{"compound": "Cd5S3SeTe", "space_group": "Imm2", "method": "r²SCAN", "calculated density [g/cm³]": 5.154, "mean nearest-neighbour (NN) spacing [Å]": 2.597, "a-axis length [Å]": 4.305, "cell parameter along the b axis [Å]": 4.305, "unit cell dimension c [Å]": 30.08, "mean distance between the cadmium site and the 4 closest atoms [Å]": 2.628}
{"compound": "Cu3Si", "space_group": "Pm-3m", "method": "r²SCAN", "calculated density [g/cm³]": 7.808, "mean nearest-neighbour (NN) spacing [Å]": 2.543, "a-axis length [Å]": 3.596, "mean distance between the copper site and the 12 closest atoms [Å]": 2.543}
{"compound": "PoO2", "space_group": "Fm-3m", "system": "+3% biaxial strain in the (001) plane", "method": "HSE", "calculated density [g/cm³]": 9.599, "mean nearest-neighbour (NN) spacing [Å]": 2.384, "shortest Po–neighbor distance in the first coordination shell [Å]": 2.384, "largest Po–ligand distance in the first coordination shell [Å]": 2.384, "εzz (z normal to the (001) plane) [%]": -1.530, "experimental value": "unstrained PoO2 (Fm-3m): density 8.9 g/cm³"}
{"compound": "NbHf3CN3", "space_group": "Pmm2", "method": "GGA-PBEsol", "calculated density [g/cm³]": 12.45, "mean nearest-neighbour (NN) spacing [Å]": 2.226, "a-axis length [Å]": 3.179, "cell parameter along the b axis [Å]": 4.492, "unit cell dimension c [Å]": 6.373, "mean distance between the niobium site and the 6 closest atoms [Å]": 2.255}
{"compound": "GaZnZr", "space_group": "F-43m", "method": "GGA-PBEsol", "calculated density [g/cm³]": 6.857, "mean nearest-neighbour (NN) spacing [Å]": 2.611, "a-axis length [Å]": 6.030, "mean distance between the zinc site and the 8 closest atoms [Å]": 2.611}
{"compound": "YCsS2", "space_group": "R-3m", "method": "r²SCAN", "calculated density [g/cm³]": 4.066, "mean nearest-neighbour (NN) spacing [Å]": 2.955, "a-axis length [Å]": 4.089, "unit cell dimension c [Å]": 24.19, "mean distance between the cesium site and the 6 closest atoms [Å]": 3.489}
{"compound": "TaGeSi", "space_group": "F222", "method": "r²SCAN", "calculated density [g/cm³]": 10.13, "mean nearest-neighbour (NN) spacing [Å]": 2.567, "a-axis length [Å]": 4.864, "cell parameter along the b axis [Å]": 8.694, "unit cell dimension c [Å]": 8.735, "mean distance between the tantalum site and the 10 closest atoms [Å]": 2.771}
{"compound": "TiTaN2", "space_group": "Pmn21", "method": "r²SCAN", "calculated density [g/cm³]": 8.466, "mean nearest-neighbour (NN) spacing [Å]": 1.978, "a-axis length [Å]": 3.155, "cell parameter along the b axis [Å]": 5.593, "unit cell dimension c [Å]": 5.710, "mean distance between the titanium site and the 4 closest atoms [Å]": 1.997}